Calculations on Be on Ga's site next to a vacancy of Ga in wurtzite GaN (P63mc) (charge -1, spin 3/2, about C1 symmetry, nucleus: N with 1 Be at 1.76 Å and 2 Ga at 1.93 Å, with the most spin) with r²SCAN on HSE06 geometries yield a ¹⁴N quadrupole coupling constant e²qQ/h of 4.23 MHz and a spin density integrated over the atom's Voronoi cell of 0.840 electrons.
Calculations on nitrogen-site carbon next to nitrogen-site carbon in wurtzite AlN (charge +3, spin 1/2, about Cs symmetry, nucleus: N with 5 Al at 1.87 to 2.19 Å, 4.34 Å from the atom with the most spin) with r²SCAN on HSE06 geometries yield a ¹⁴N quadrupole coupling constant e²qQ/h of 1.13 MHz and a spin density integrated over the atom's Voronoi cell of 0.018 electrons.